Formula & Functional & Remark & Adsorption energy from the free atom (negative if bound) [eV] \\
\hline
F adatom on bare MgO(100) & DFT-PBEsol & not checked against measurements & -2.366 \\
Pb adatom on Rh(110) & r2SCAN+rVV10 & this method missed its lab check on metal adatoms; the slab's magnetism may be an artefact & -5.003 \\
B adatom on bare ZrN(100) & RPBE & not checked against measurements; the program warned about an electronic state & -4.878 \\
a single Ir adatom on Pd(100) & r2SCAN+rVV10 & this method missed its lab check on metal adatoms; the slab's magnetism may be an artefact & -5.390 \\
single Au adatom on monolayer MoSe$_2$ & r2SCAN+rVV10 & this method missed its lab check on metal adatoms & -1.037 \\
a single Pd adatom on Mo(100) & RPBE & the same calculation in r2SCAN+rVV10 missed its lab check on metal adatoms & -3.902 \\
individual tantalum atom adsorbed on the (0001) surface of cobalt under an equibiaxial compressive strain of 1.5% & r2SCAN+rVV10 & this method missed its lab check on metal adatoms & -6.566 \\
single adsorbed cobalt atom on (110)-oriented tantalum strained 1.5% in biaxial tension & r2SCAN+rVV10 & this method missed its lab check on metal adatoms; functionals disagree on its spin & -4.664 \\
Hf adatom on Ni(100) & r2SCAN+rVV10 & this method missed its lab check on metal adatoms & -7.035 \\
a single Pt adatom on Ru(0001) under 3% of biaxial tension & RPBE & the same calculation in r2SCAN+rVV10 missed its lab check on metal adatoms & -4.845 \\
single Ru atom adsorbed on the Pt(111) surface at 1/4 ML Cl coverage & DFT-PBEsol & the same calculation in r2SCAN+rVV10 missed its lab check on metal adatoms; a lower site may have been missed; the adatom is metastable, as it's lower once it enters or rearranges the surface; functionals disagree on its spin; the clean slab's structure differs between functionals; the added element's arrangement is assumed & -6.915 \\
Ga adatom on Ag(111) & DFT-PBEsol & the same calculation in r2SCAN+rVV10 missed its lab check on metal adatoms & -2.602 \\